DFT results

| Formula | Space group | Case | Functional | Remark | Result |
|---|---|---|---|---|---|
| GaF3(01-12) at its fivefold site | - | ligand transfer F* + GeCl4 → Cl* + GeFCl3, which hands Cl to a top Ga atom (originally bonded to 5 F), 2.01 nm² cell | RPBE//r²SCAN+rVV10 | r2SCAN+rVV10 missed its lab check on barriers | ΔE‡ relative to the adsorbed state 0.69 eV; transition-state energy vs. reactants at infinite separation 1.11 eV; reverse barrier from the adsorbed products 0.28 eV |
| cobalt | Fm-3m, No. 225 | interstitial sulfur (S_i) diffusion, ferromagnetic state, highest-energy saddle for three-dimensional migration, S–Co coordination number 4 | RPBE | - | closest S-Co contact 1.96 angstrom; S offset from the nearest ideal Co position 1.35 angstrom; jump length λ of the sulfur atom 2.51 angstrom |
| interstitial C near the interface of SiO2 on the polar faces of 4H-SiC | - | 2.1 Å into the amorphous SiO2 from interface 1, the Si face, (0001), of 4H-SiC against SiO2, bonded to 1 O at charge +2, bonded to 1 H + 1 O + 1 Si at charge -1 | HSE06 | one site in one model; a metastable level; the defect moves or rebonds away from this site; this method missed its lab check | position of the +1/0 charge transition level relative to the valence-band maximum of 4H-SiC 0.30 eV; +1/0 ionization level below the CBM of 4H-SiC 2.83 eV; Et − Ev (+1/0), a-SiO2 2.57 eV; CTL (+1/0) depth below the a-SiO2 CBM 4.90 eV |
| SiH3N(CH3)2* → N(CH3)2* + SiH3* over NiSi(111) terminated by Ni and Si, PF3 precoverage 2.6 nm⁻² | - | surface cell area 1.16 nm² | harmonic transition-state theory on rev-vdW-DF2 | this method missed its lab check on clean surfaces' barriers; the layer rearranges into a higher form than its reference, and a lower one may exist; an adsorbed state may be short-lived; the saddle has no imaginary mode on a rigid slab; may be too fast, as any rise to the separated fragments isn't counted | log₁₀ of the forward rate constant kf (s⁻¹) at 200 °C 10.5; log₁₀ of the forward rate constant kf (s⁻¹) at 300 °C 11.0; log₁₀ of the forward rate constant kf (s⁻¹) at 400 °C 11.3 |
| zinc oxide | - | complex of magnesium substituting for zinc and an interstitial lithium atom, charge +1, Cs symmetry, local vibrational mode: the highest of 5 | PBEsol at r²SCAN's lattice | its lab check passed, but had no case like this; may lie within the host's longitudinal optical band | vibrational frequency in the harmonic approximation 576 cm⁻¹ |
| O vacancy near the amorphous SiO2/β-Ga2O3(-201) interface | - | site in the amorphous SiO2 film, 5.8 Å off interface 2, CN = 2 (Si) | HSE06 | one site in one model; a metastable level; not converged with the cell's size; this method missed its lab check | (+2/+1) charge transition level above the VBM of β-Ga2O3 3.54 eV; transition level below conduction band of β-Ga2O3 (+2/+1) 0.65 eV; Et − Ev (+2/+1), a-SiO2 4.07 eV; CTL (+2/+1) depth below the a-SiO2 CBM 3.40 eV; (+1/0) charge transition level above the VBM of β-Ga2O3 1.80 eV; transition level below conduction band of β-Ga2O3 (+1/0) 2.39 eV |
| zincblende SiGe | - | rhenium substituting for silicon, an ordered alloy, charge 0, spin 1/2, about D2d symmetry, nucleus: Ge with 3 Si at 2.41 Å and 1 Re at 2.42 Å, 2.42 Å from the atom with the most spin, mean of 4 alike | HSE06 | the isotropic part lacks core polarization | ⁷³Ge Fermi contact hyperfine interaction 16.8 MHz; b(⁷³Ge) (hyperfine tensor with A∥ = a + 2b) 1.02 MHz |
| gas-phase dissociation Nb(NMe2)5⁺ → Nb(NMe2)4 + NMe2⁺ (rearranged) | - | - | ωB97M-V//ωB97X-D3(BJ) | not checked against measurements | 0 K dissociation energy 1.67 eV |
| V_O with H and F added, near the amorphous SiO2/amorphous InGaZnO4 interface | - | 1.2 angstroms inside the InGaZnO4 (amorphous) from interface 2 | HSE06 | one site in one model; a metastable level; the glass itself may hold the carrier; this method missed its lab check | Et − Ev (+1/0), a-InGaZnO4 2.09 eV |
| gallium nitride | - | osmium substituting for gallium, charge +2, spin 1/2, about Cs symmetry, nucleus: N with 1 Os at 1.96 Å and 3 Ga at 2.01 to 2.03 Å, 1.96 Å from the atom with the most spin | HSE06 | - | ¹⁴N HFC principal value Aii (lowest in magnitude) -2.82 MHz; ¹⁴N principal hyperfine coupling constant (middle by magnitude) -4.07 MHz; largest-magnitude principal value of the ¹⁴N hyperfine tensor 7.47 MHz; part of the ¹⁴N hyperfine constant a_iso due to core-electron spin polarization -2.51 MHz |
| clean Al(111) | - | C atom (in CO; bonded to O, and to Al of the surface) of the adsorbed product of the step W(CO)6 → W(CO)5* + CO*, at a coverage of 0.91/nm² | r²SCAN on r²SCAN+rVV10 geometries | the product may have lower forms | Bader atomic charge q(C) in the electronic ground state 0.66 e; final-state partial charge on C from Bader analysis, including the charge of the core hole 0.00 e; number of electrons gained by the adsorbate on core-hole formation from Bader analysis, which overestimates the charge transfer 1.11 |
| transition state of the gas-phase reaction CoCp(CO)2 + SiF(OSiH3)3 → CoF(CO)2 + Si(OSiH3)3(cyclo[CHCHCHCHCH]) | - | triplet path, step 2 of 2; second reactant: a molecular model of a fluoride; surface modeled: silica | ωB97X-D3(BJ) | another of the model's groups binds in the highest saddle, which may lie too low | distance between the Co and C atoms whose bond is broken in the reaction 2.41 angstrom; bond order (Mayer) of the Co–C bond broken on going from reactants to products 0.43; distance between the Si and F atoms whose bond is broken in the reaction 2.50 angstrom; bond order (Mayer) of the Si–F bond broken on going from reactants to products 0.15; separation of the cobalt and fluorine atoms between which the reaction forms a bond 1.95 angstrom; Mayer bond order of the new Co–F bond made by the reaction 0.45 |
| OH-terminated α-cristobalite SiO2(101) with 4.9 single Si-OH groups per nm² | - | band of the antisymmetric N-C stretch of CH3 bonded to N (mixed with the rock of CH3 bonded to C; 2 modes per cell) at the reacting site after the step O-H* + Mo(NtBu)2(NMe2)2 → O-Mo(NtBu)2(NMe2)* + HNMe2, cell area 1.6 nm² | r²SCAN+rVV10 | such values missed their lab check in r2SCAN+rVV10; the product may have lower forms | ω_harm (intensity-weighted mean) 1178 cm⁻¹; harmonic wavenumber after deuteration (H → D) 1102 cm⁻¹ |
| hydroxylated α-Al2O3(0001), with 15.3 bridging OH per nm² | - | C atom (in C2H6Al; bonded to 3 H and Al; one of 2 alike) of the adsorbed product of the step O-H* + AlMe3 → O-AlMe2* + CH4, coverage 0.73 per nm² | PBEsol ΔSCF on r²SCAN+rVV10 geometries | not checked against measurements; the product may have lower forms | ΔBE(C 1s) vs. C bonded to 3 H and Al in AlMe3(g) -1.97 eV |
| In2Te3 monolayer in the α-In2Se3 structural family | - | lowest form kept from a search in a 1×1 cell, on the polar form's lattice, space group P3m1 | r²SCAN+rVV10 | not checked against measurements; only roughly relaxed, and may have returned to the polar or another known form | E − E_polar 0.00 meV per 5-atom cell; magnitude of the dipole potential step across it 1.00 V; thickness between the outermost atomic planes 7.35 angstrom |
| (001)-oriented m-ZrO2 (P21/c) between two platinum (110) electrodes shorted to each other | - | 8 cation planes, film clamped to the polar phase's lattice, twofold axis a along the polar phase's long axis, fcc Pt strained to the film, abrupt single-domain model | PBEsol on r²SCAN+rVV10 geometries | the same calculation in HSE06 missed its lab check; the electrode is strained by up to 5.3%; an electrode reconstructed | two-interface average electron barrier Φe 1.48 eV; valence band offset to the electrode Fermi level, averaged over both interfaces 2.17 eV |
| silicon | - | complex of substitutional indium and an interstitial nickel atom, charge 0, spin 1/2, about Cs symmetry, nucleus: Ni with 5 Si at 2.27 to 2.37 Å and 1 In at 2.53 Å, part of the defect and with the most spin | DD-PBE0 on HSE06 geometries | - | net spin within the atom's Voronoi cell 0.239 electrons |
| clean Ge(001)-(2×1) surface | - | band of the symmetric P-H stretch of PH2 bonded to Ge (one mode per cell) at the reacting site after the step PH3(g) → PH2* + H* (at the two atoms of one dimer (bare Ge and bare Ge)), cell area 2.6 nm² | PBEsol | not checked against measurements; the product may have lower forms | IR intensity per cell from the dynamic dipole normal to the surface 1.3 km/mol |
| indium gallium zinc oxide | R3m, No. 160 | interstitial hydrogen atom, ordered cell, defect charge +1 | r²SCAN + T-matrix | not checked against measurements; the defect's scattering is probably a little low; a charged defect's resonance can depend on the cell's size; the real, disordered material conducts heat much less well; rough, as an atom is too loosely held to be harmonic | minimum resonant phonon-scattering frequency, sharp or broad, from the phase shifts δ(ω) 2.4 THz |
| boron nitride | F-43m, No. 216 | interstitial iron atom, q = +1, S = 1/2, n_def = 1 × 10²⁰ cm⁻³, no scattering by free electrons or holes | r²SCAN + T-matrix and Boltzmann transport | this method missed its lab check on dopants that give free carriers; the defect's scattering is probably a little low; leaves out scattering by the defect's spin or reorientation; rough, as an atom is too loosely held to be harmonic | lattice thermal conductivity at 300 K with defect scattering from force-constant changes only (defect mass neglected) 145 W/mK |
| bare Ni(111) | - | reaction NH3 → NH2* + H* (dissociative adsorption), 0.83 nm² cell | transition-state theory on RPBE//r²SCAN+rVV10 | r2SCAN+rVV10 missed its lab check on barriers | lg(k/s⁻¹), adsorbed state → TS, at 400 °C 2.6 |
| amorphous In-Ga-O with In:Ga = 1:2 | - | O atom (bonded to 1 In and 2 Ga; 3.14 Å from the defect) at an O vacancy holding two H (charge 0; as two H on metals; the missing O was bonded to 2 In and 1 Ga; nearest metals Ga at 1.9 Å, Ga at 2.7 Å, In at 2.9 Å, Ga at 3.2 Å and In at 3.3 Å) | LAK on r²SCAN geometries | such values missed their lab check; a learned potential made the glass; the sign means little, as η is near 1 | C_Q(¹⁷O) 3.48 MHz |
| Ir in place of one Ni atom 4.3 Å below the Al-terminated NiAl(100) surface | - | - | r²SCAN+rVV10 on rescaled rev-vdW-DF2 geometries | the same calculation in rev-vdW-DF2 missed its lab check on pure metals; the clean slab may be magnetic | substitution energy of Ir for Ni relative to solid Ir and ferromagnetic bulk Ni -0.55 eV |
| HfZrO4 | Pc | La on Hf's site next to a vacancy of O, polar orthorhombic phase, Hf and Zr in alternate (001) planes, charge +2, spin 1/2, on the O site with 2 Hf and 1 Zr at a mean 2.11 Å, about C1 symmetry, nucleus: La with 8 O at 2.28 to 3.24 Å, part of the defect, 4.7 Å from the atom with the most spin | DD-PBE0 on HSE06 geometries | the defect's images may have set the spin's place; the isotropic part lacks core polarization | ¹³⁹La Fermi contact hyperfine coupling 32.3 MHz; anisotropic ¹³⁹La hyperfine coupling constant b (A∥ = a + 2b) 18.4 MHz |